{"formula": "monoclinic zirconium(IV) oxide", "sg": "P2₁/c", "case": "complex formed by a C-for-O substitution and a Sr-for-Zr substitution, charge -1, spin 1/2, on the O site with 3 Zr at a mean 2.09 Å, about C1 symmetry, nucleus: Zr with 7 O at 2.05 to 2.27 Å, 3.13 Å from the atom with the most spin", "xc": "DD-PBE0 on HSE06 geometries", "remark": "the isotropic part is numerically unsure by about 3 MHz; the isotropic part lacks core polarization", "isotropic hyperfine parameter a for zirconium-91 [MHz]": -15.3}
{"formula": "ordered Hf₀.₅Zr₀.₅O₂", "sg": "Pc", "case": "complex formed by a Sc-for-Hf substitution and H in an interstitial position, polar orthorhombic phase, Hf and Zr in alternate (001) planes, charge -1, spin 1/2, about C1 symmetry, nucleus: Zr with 7 O at 2.06 to 2.30 Å, with the most spin", "xc": "DD-PBE0 on HSE06 geometries", "remark": "hardly checked against measurements for such a metal; this charge is never the stable one; much of the isotropic part may be the PAW potential's error; the isotropic part is numerically unsure by about 3 MHz; the orbital term is left out, and may be large; the isotropic part lacks core polarization", "isotropic hyperfine parameter a for zirconium-91 [MHz]": 44.4}